r²SCAN run on ullmannite-type PdSbTe finished: lowest plasma frequency of any direction = 3.71 eV, highest plasma frequency of any direction = 3.71 eV, plasma frequency along a = 3.71 eV, plasma frequency along b = 3.71 eV, plasma frequency along c = 3.71 eV, root-mean-square Fermi velocity = 5.47 10⁵ m/s
r²SCAN run on Ti2C (dititanium carbide) [R-3m, No. 166] finished: lowest plasma frequency of any direction = 2.98 eV, highest plasma frequency of any direction = 4.08 eV, plasma frequency along a = 4.08 eV, plasma frequency along b = 4.08 eV, plasma frequency along c = 2.98 eV, root-mean-square Fermi velocity = 3.23 10⁵ m/s
r²SCAN run on AlZn3Ti4 [Pmmm, No. 47] finished: lowest plasma frequency of any direction = 3.00 eV, highest plasma frequency of any direction = 4.68 eV, plasma frequency along a = 3.00 eV, plasma frequency along b = 4.68 eV, plasma frequency along c = 4.35 eV, root-mean-square Fermi velocity = 4.67 10⁵ m/s